[scalar-relativistic LDA] boron–zirconium neutral-atom pair in isolation, most stable electronic state found within the spin-unrestricted approach (remark: unlike r2SCAN's): 2M_S at R = 1.8 Å = 1
[scalar-relativistic MP2] zirconium–xenon neutral-atom pair in isolation, most stable electronic state found within the spin-unrestricted approach (remark: unlike r2SCAN's): 2M_S at R = 1.6 Å = 2, 2M_S at R = 2.2 Å = 2, 2M_S at R = 2.4 Å = 2, 2M_S at R = 2.6 Å = 2, 2M_S at R = 2.8 Å = 2, 2M_S at R = 3 Å = 2
[scalar-relativistic r2SCAN] vanadium–rhodium neutral-atom pair in isolation, most stable electronic state found within the spin-unrestricted approach (remark: spin-contaminated, so the true ground state's may differ): 2M_S at R = 1.8 Å = 2
[scalar-relativistic r2SCAN] copper–palladium neutral-atom pair in isolation, most stable electronic state found within the spin-unrestricted approach: 2M_S at R = 1.3 Å = 1, 2M_S at R = 1.4 Å = 1, 2M_S at R = 1.5 Å = 1, 2M_S at R = 1.6 Å = 1, 2M_S at R = 1.8 Å = 1, 2M_S at R = 2 Å = 1
[scalar-relativistic r2SCAN] titanium–germanium neutral-atom pair in isolation, most stable electronic state found within the spin-unrestricted approach (remark: spin-contaminated, so the true ground state's may differ): 2M_S at R = 0.25 Å = 0.00
[scalar-relativistic r2SCAN] krypton–strontium neutral-atom pair in isolation, most stable electronic state found within the spin-unrestricted approach: 2M_S at R = 3.5 Å = 0.00, 2M_S at R = 3.75 Å = 0.00, 2M_S at R = 4 Å = 0.00
[scalar-relativistic r2SCAN] chromium–krypton neutral-atom pair in isolation, most stable electronic state found within the spin-unrestricted approach: 2M_S at R = 1.3 Å = 4, 2M_S at R = 1.4 Å = 4, 2M_S at R = 1.5 Å = 4, 2M_S at R = 1.6 Å = 4, 2M_S at R = 1.8 Å = 6, 2M_S at R = 2 Å = 6
[scalar-relativistic r2SCAN] an isolated pair of neutral F and Hf atoms, lowest electronic state found, spin-unrestricted: 2M_S at R = 0.5 Å = 1, 2M_S at R = 0.6 Å = 1, 2M_S at R = 0.7 Å = 1, 2M_S at R = 0.9 Å = 3, 2M_S at R = 1 Å = 1, 2M_S at R = 1.1 Å = 1
[scalar-relativistic PBE0] xenon–hafnium neutral-atom pair in isolation, most stable electronic state found within the spin-unrestricted approach (remark: unlike r2SCAN's): 2M_S at R = 0.45 Å = 2, 2M_S at R = 1.5 Å = 2, 2M_S at R = 1.6 Å = 2
[scalar-relativistic r2SCAN] sulfur–thallium neutral-atom pair in isolation, most stable electronic state found within the spin-unrestricted approach: 2M_S at R = 1.3 Å = 1, 2M_S at R = 1.4 Å = 1, 2M_S at R = 1.5 Å = 1, 2M_S at R = 1.6 Å = 1, 2M_S at R = 1.8 Å = 1, 2M_S at R = 2 Å = 1
[scalar-relativistic r2SCAN] potassium–germanium neutral-atom pair in isolation, most stable electronic state found within the spin-unrestricted approach: 2M_S at R = 0.5 Å = 3, 2M_S at R = 0.6 Å = 3, 2M_S at R = 0.7 Å = 3, 2M_S at R = 0.8 Å = 3, 2M_S at R = 0.9 Å = 1, 2M_S at R = 1 Å = 1
[scalar-relativistic MP2] lanthanum–tantalum neutral-atom pair in isolation, most stable electronic state found within the spin-unrestricted approach (remark: unlike r2SCAN's): 2M_S at R = 1.5 Å = 2, 2M_S at R = 1.6 Å = 2, 2M_S at R = 1.8 Å = 2, 2M_S at R = 2 Å = 0.00, 2M_S at R = 2.2 Å = 0.00